| formula | symmetry | theory | CIE 1976 lightness | a* (CIELAB colour) | CIELAB b* | colour coordinate C* (CIELAB) |
|---|---|---|---|---|---|---|
| rhombohedral Pd1 Rh1 Zr6 | R-3 | r²SCAN | 85 | -3 | 5 | 6 |
| tetragonal Al4 Ga2 La1 Pt1 | P4/mmm | r²SCAN | 76 | -1 | 1 | 1 |
| tetragonal Al4 Ca2 Sn1 Zn3 | P-4m2 | r²SCAN | 82 | 2 | -5 | 5 |
| hexagonal In3 Ir1 Mg3 Pd2 | P-62m | r²SCAN | 81 | 3 | 9 | 10 |